- SiH3SiH2SiH2 adsorbed on the silicon-terminated (112) face of tetragonal WSi2 already covered with 18.5 tungsten atoms per square nanometer, cell cross-section 1.24 nm^2: rev-vdW-DF2 (remark: an adsorbate has partly split; an adsorbed state may be short-lived; the layer is metastable) minimum adsorbate–surface Si–W distance 2.48 Å, minimum adsorbate–surface H–W distance 1.86 Å, maximum Si-H bond length within the adsorbate 1.77 Å, max. Si-Si bond length (adsorbate) 2.89 Å